Computed values

crystal; symmetry; system; method; remark; result
amorphous Al2O3 with 7.2 OH per nm², carrying the product of MoF6 → MoF5* + F* (with one of the surface's O pulled off it and onto the Mo in the product's settled form, so that the unit has no bond to the surface); -; reaction MoOF5* + H2 → MoHOF4* + HF, 1.11 nm² cell; HSE06-D3(BJ)//r2SCAN+rVV10; "not checked against measurements; one patch of a glass that a learned potential made; the precursor's own reaction is doubtful; the slab has a lower form"; "activation barrier (from the adsorbed state) 1.71 eV; transition-state energy (relative to the separated reactants) 1.59 eV; reaction energy (from the separated reactants to the adsorbed products) 0.49 eV; reaction energy (from the separated reactants to the separated products) 0.97 eV; desorption energy of the gaseous product 0.48 eV"
polar orthorhombic (Pca21) Hf0.5Zr0.5O2 with B on 12.5% of the cation sites and compensating vacancies on 3.12% of the O sites; -; stress-free, one quasi-random Hf14Zr14B4O62 cell; r2SCAN+rVV10; not checked against measurements; calculated band gap (counting any defect levels) 4.0 eV
substitutional Al on an In site with added H near the amorphous HfO2/amorphous In2O3 interface; -; 0.3 Å into the amorphous In2O3 from interface 1; HISS; "one site in one model; not checked against measurements"; "binding energy (positive if bound) relative to a free H atom (Fermi level at the VBM of amorphous In2O3) 6.11 eV; binding energy (positive if bound) relative to a free H atom (Fermi level at mid-gap of amorphous In2O3) 4.63 eV; binding energy (positive if bound) relative to a free H atom (Fermi level at the CBM of amorphous In2O3) 3.15 eV"
gas-phase dissociative electron attachment e⁻ + MoCpH2 → MoCpH⁻ + H; -; -; B2GP-PLYP-D3(BJ)//ωB97X-D3(BJ); not checked against measurements; thermochemical threshold energy at 0 K 1.92 eV
gas-phase reaction SiF3(NHMe) → SiHF3 + HN=CH2; -; -; transition-state theory on CCSD(T)//PBE0-D3(BJ); not checked against measurements; "log10 of the high-pressure rate constant in s⁻¹ (200 °C) -26.3; log10 of the high-pressure rate constant in s⁻¹ (300 °C) -19.5; log10 of the high-pressure rate constant in s⁻¹ (400 °C) -14.6"
ferroelectric Pca2_1 Hf0.5Zr0.5O2(001) film sandwiched between W(110) electrodes under short-circuit conditions; -; 8 cation planes thick, ordered alloy, bcc W strained to fit the film, abrupt single-domain model, polarization counted from cubic fluorite, with 1/6 O removed for each outermost cation at its top interface, polarized away from the top interface, planes counted from the interface that the polarization points away from; r2SCAN+rVV10; not checked against measurements; "density of states at the Fermi level in cation plane 7 0.0083 per eV per cation; density of states at the Fermi level in cation plane 8 0.21 per eV per cation"
amorphous In-Ga-Zn oxide (In:Ga:Zn = 4:2:3); -; "O atom (bonded to 2 In and 1 Ga; 3.13 Å from the defect) at an O vacancy (charge 0; the missing O was bonded to 1 In, 1 Ga and 1 Zn; nearest metals Ga at 1.5 Å, Zn at 1.6 Å, In at 2.1 Å, In at 3.2 Å and In at 3.4 Å)"; LAK on r2SCAN geometries; "such values missed their lab check; a learned potential made the glass"; quadrupole coupling C_Q of ¹⁷O 4.48 MHz
cubic tantalum carbide; Fm-3m, cubic; V_Ta–Cl complex, Cl next to 5 Ta and 9 C, host C displaced off the lattice sites, including the vacancy's formation, Cl taken from Cl2 gas, removed Ta referred to the pure element; PBEsol on rescaled r2SCAN geometries; not checked against measurements; "solution energy (without zero-point energy) 7.01 eV; solution energy (with zero-point energy from r2SCAN) 7.05 eV"
unsupported 4-cation-layer (001) slab cleaved from ferroelectric o-ZrO2 (Pca21); -; polar axis c, 1×2 cell, with 1 × (O²⁻ added on the positive face and O²⁻ taken off on the negative face) per 53 Å² cell; r2SCAN+rVV10; "not checked against measurements; it may have no barrier to the lower form; only metastable"; "spacing between cation layers 1 and 2 (counted from the polarization's positive face) 2.440 Å; spacing between cation layers 2 and 3 (counted from the polarization's positive face) 2.533 Å; spacing between cation layers 3 and 4 (counted from the polarization's positive face) 2.465 Å"
bare Pt(111); -; "reaction Hf(NMe2)4 → C8H23HfN4* + H* (by C-H scission; Hf(NMe2)4 = tetrakis(dimethylamido)hafnium), 1.07 nm² cell"; r2SCAN+rVV10; its electronic state is in doubt; "C-H distance at the transition state (a bond that the reaction breaks) 1.72 Å; lower bound on the transition state's imaginary frequency 552 cm-1; zero-point correction to the transition-state energy (relative to the separated reactants) -0.07 eV"
La_i in amorphous LaAlO3; -; charge +3, mean over cells; DD-PBE0 on r2SCAN geometries; "not checked against measurements; a learned potential made the glass"; barrier to migrate 10 Å from its lowest site 4.21 eV
isolated neutral Ni–Pd atom pair; -; lowest electronic state found, head-on collision, by centre-of-mass energy; scalar-relativistic ωB97M-V; not checked against measurements; "distance of closest approach (at 1 eV) 1.817 Å; distance of closest approach (at 3 eV) 1.708 Å; distance of closest approach (at 10 eV) 1.521 Å; distance of closest approach (at 30 eV) 1.303 Å; distance of closest approach (at 100 eV) 1.050 Å; distance of closest approach (at 300 eV) 0.821 Å"
reactant complex of the gas-phase ligand exchange Cu(acac)2 + BH3 → CuH(acac) + BH2OC(CH3)(CHC(CH3)(O)); -; "doublet; acac: acetylacetonate"; ωB97M-V//ωB97X-D3(BJ); not checked against measurements; enthalpy at 298 K relative to the separated reactants -82.1 kJ/mol
elementary step AlCl3* → AlCl2* + Cl* at the Al/Ni-terminated (110) surface of NiAl; -; -; harmonic transition-state theory on optB88-vdW//rev-vdW-DF2; the same calculation in rev-vdW-DF2 missed its lab check on barriers; "log10 of the forward rate constant in s⁻¹ (200 °C) 8.5; log10 of the forward rate constant in s⁻¹ (300 °C) 9.3; log10 of the forward rate constant in s⁻¹ (400 °C) 9.8; log10 of the backward rate constant in s⁻¹ (300 °C, per site at unit coverages) 11.7; log10 of the reaction probability per collision from the gas (300 °C) 0.0"
monoclinic hafnium oxide; P21/c, monoclinic; P incorporated on the Hf sublattice, net spin 0 μB at charge +1 and 1 μB at charge 0, in a metastable form at charge 0; r²SCAN; "one charge is never the lowest (negative U); from an extrapolated curve; such barriers missed their lab check, and real ones can be far lower"; "classical capture barrier from the configuration-coordinate curves (electron capture at charge +1) 0.15 eV; Marcus capture barrier (electron capture at charge +1) 0.16 eV"
In-Ga-O in the amorphous phase (In:Ga at. ratio 1:5); -; "In atom (neighbours O at 2.13, 2.14, 2.16, 2.17, 2.22 and 2.43 Å; nearest metal Ga at 3.06 Å; 3.64 Å from the defect) at an O vacancy (charge +1; the missing O was bonded to 3 Ga; nearest metals Ga at 1.5 Å, Ga at 2.4 Å, Ga at 2.7 Å, Ga at 2.8 Å and Ga at 3.1 Å)"; r²SCAN; "a learned potential made the glass; it may ionize in a larger cell; this form is never the stable one in HSE06"; "net s spin on the atom (in its PAW sphere) 0.004 electrons; net p spin on the atom (in its PAW sphere) 0.001 electrons; net d spin on the atom (in its PAW sphere) 0.000 electrons"
methyl-functionalized amorphous SiO2 (model of SiOCH) with 2.8 Si-CH3/nm² and 1.4 OH/nm²; -; "reaction O-H* + MoCl5 → O-MoCl4* + HCl at a full inhibitor layer of bis(dimethylamino)dimethylsilane (bound by SiMe2(NMe2)2 + H* → SiC4H12N* + C2H7N; 0.7 per nm²), 1.45 nm² cell"; r2SCAN+rVV10; "not checked against measurements; its electronic state is in doubt; one patch of a glass that a learned potential made; the slab may have a lower form"; "transition-state energy (relative to the separated reactants) 1.52 eV; shift of the transition-state energy by the inhibitor (inhibited less uninhibited surface, each at its best site) 1.67 eV"
Ir(111) with one fcc-bound O atom per four top-layer Ir atoms (2×2 periodicity); -; "F atom (in a molecule with no bond to the surface; bonded to Cl; F-Cl 1.69 Å) of intact adsorbed ClF3, coverage 0.98 per nm²"; PBEsol ΔSCF on r2SCAN+rVV10 geometries; "its lab check passed, but had no case like this; partly dissociated, with a bond stretched by over 18%; at best metastable, as a reacted form is lower; a charge-transfer final state, so the main line may lie higher"; core-level F 1s binding energy (from the Fermi level, calibrated to one measured line) 683.18 eV
gaseous Cp⁺; -; triplet, cation of: cyclopentadienyl radical; r2SCAN-D4//ωB97X-D3(BJ); the singlet is spin-contaminated, so the true gap is probably about twice this; electronic energy of the singlet relative to the triplet 0.20 eV
an O vacancy with added 2 F near the interface of amorphous HfO2 on amorphous In3GaZn2O8; -; 0.0 Å into the amorphous HfO2 from interface 2; r²SCAN; "one site in one model; shallow levels aren't counted"; stable charge across the gap of amorphous In3GaZn2O8 0.00 e
TiN(100) (clean surface); -; reaction PhSH → SH* + C6H5* (PhSH = benzenethiol), 1.16 nm² cell, gas at 10 Pa; transition-state theory on rev-vdW-DF2//r2SCAN+rVV10; "this method missed its lab check on sticking probabilities; the product can fall back, so it assumes a further step that takes 1 s; with estimated vibrations"; "log10 of the net rate per site in s⁻¹, ignoring competing reactions (150 °C) -0.9; log10 of the net rate per site in s⁻¹, ignoring competing reactions (250 °C) -3.4; log10 of the net rate per site in s⁻¹, ignoring competing reactions (350 °C) -5.1; log10 of the net rate per site in s⁻¹, ignoring competing reactions (450 °C) -6.3"
a regular Si-N bond near the interface of Si3N4 on the polar faces of GaN; -; 1.1 Å into the amorphous Si3N4 from interface 2, the N face, (000-1), of GaN against Si3N4, total charge 0, reaction: Si-N + H2O → Si-OH + H-N; r²SCAN; "one path at one site in one model; the bonds that change differ from those named; an end point may not be fully relaxed; may include a change elsewhere in the stack; not checked against measurements"; energy of the initial state relative to the neutral site alone and H2O in the gas -0.18 eV
TiCl4 + AlI3 → TiCl3I + AlClI2 (gas-phase ligand exchange); -; -; collision-limit rate theory on PBE0-D3(BJ)//ωB97X-D3(BJ); "not checked against measurements; no saddle was found, and the real rate may be far lower"; "log10 of an upper bound on the rate constant in cm³ molecule⁻¹ s⁻¹ (100 °C, high-pressure limit) -9.8; log10 of an upper bound on the rate constant in cm³ molecule⁻¹ s⁻¹ (200 °C, high-pressure limit) -9.7; log10 of an upper bound on the rate constant in cm³ molecule⁻¹ s⁻¹ (300 °C, high-pressure limit) -9.7; log10 of an upper bound on the rate constant in cm³ molecule⁻¹ s⁻¹ (400 °C, high-pressure limit) -9.6"
WN; Pm-3m; Si migration by the interstitial mechanism; RPBE on r2SCAN geometries; "not checked against measurements; a structure wasn't relaxed in its final electronic state"; "migration barrier (in all three dimensions) 6.47 eV; solution energy at the highest saddle (against bulk Si) 6.25 eV"
orthorhombic titanium disilicide; Fddd, orthorhombic; Mo substituting for Ti at the (001) stacking fault, with a shift of 1/4[110], axes b < a < c; r²SCAN; -; "Bader charge of Mo (on the site nearest the fault plane) 0.23 e; distance from Mo to its nearest atom (on the site nearest the fault plane) 2.553 Å; Bader charge of Mo (far from the fault) 0.22 e; distance from Mo to its nearest atom (far from the fault) 2.551 Å; relaxation volume (far from the fault) -2.9 Å³"
OH-terminated a-WO3 (4.1 OH/nm²) as a model for tungsten native oxide; -; "reaction [C4H12NSi]H* + MoO2Cl2 → [C4H12NSi]MoO2Cl* + HCl at a full inhibitor layer of bis(dimethylamino)dimethylsilane (bound by SiMe2(NMe2)2 + 2 H* → SiC4H13N* + C2H7N; 2.0 per nm²), 1.46 nm² cell"; optB88-vdW//r2SCAN+rVV10; "not checked against measurements; from a constrained structure, not a true saddle; one patch of a glass that a learned potential made; other bonds change too; the reference layer relaxed to a lower form"; "transition-state energy (relative to the separated reactants) -0.01 eV; activation barrier (from the adsorbed state) 0.92 eV"
bare RuAl(110); -; etch step SF6(g) → F (on 1 Al) + SF5 (on 2 Ru), where the SF5 is held only through its F, with no bond from its S to the surface (SF6 breaking its S-F bond), 1.00 nm² cell; r2SCAN+rVV10; "not checked against measurements; r2SCAN+rVV10's magnetism here may be an artefact"; "adsorption energy before reaction (negative if bound) -0.28 eV; reaction energy (from the separated reactants to the product) -2.98 eV"
gaseous NF2Br⁺; -; doublet, cation of: bromodifluoroamine; ωB97X-D3(BJ); -; "Hirshfeld charge on the N atom 0.24 e; Hirshfeld charge on each F atom 0.13 e; Hirshfeld charge on the Br atom 0.50 e; Hirshfeld spin population on the N atom 0.53; Hirshfeld spin population on each F atom 0.12; Hirshfeld spin population on the Br atom 0.23"
pseudomorphic Pt on Zn(0001); -; -; PBEsol; "the same calculation in r2SCAN+rVV10 missed its lab check on wetting; the program warned about an electronic state"; binding energy per atom of the first monolayer against free atoms (positive if bound) 6.38 eV
amorphous oxide with a metal composition of In:Ga:Zn = 2:1:1; -; H on metal at an O vacancy holding two H (charge 0); r²SCAN; "such values missed their lab check, which had only other elements; a learned potential made the glass; some sites include a lasting rearrangement of the glass"; "size of the quadrupole coupling C_Q of ²H (mean over 12 sites) 0.059 MHz; size of the quadrupole coupling C_Q of ²H (lowest of 12 sites) 0.026 MHz; size of the quadrupole coupling C_Q of ²H (highest of 12 sites) 0.089 MHz; scatter (1σ) of the size of the quadrupole coupling C_Q of ²H (over 12 sites) 0.022 MHz"
CO on Se's site in free-standing monolayer InSe; -; -; HSE06; "the same atoms are lower as another defect; a lower bound, as the guest's own compounds aren't counted; not checked against measurements"; "formation energy when neutral (In-rich, with C from graphite and O from O2 gas) 0.76 eV; formation energy when neutral (Se-rich, with C from graphite and O from O2 gas) 2.05 eV"
Ca7Tl3N2; Cmmm; r2SCAN structure, axes c < a < b; HSE06; -; "product ρλ of resistivity and mean free path (constant mean free path, along a) 26.9 ×10⁻¹⁶ Ω m²; product ρλ of resistivity and mean free path (constant mean free path, along b) 50.4 ×10⁻¹⁶ Ω m²; product ρλ of resistivity and mean free path (constant mean free path, along c) 13.7 ×10⁻¹⁶ Ω m²; product ρλ of resistivity and mean free path (constant mean free path, from the conductivity's mean over directions) 23.1 ×10⁻¹⁶ Ω m²"